Calculated properties

Calculations on Heusler MnCo2Si (Fm-3m) with GGA-PBEsol yield a lowest optical phonon frequency at Γ (imaginary shown as negative) of 264.6 cm-1.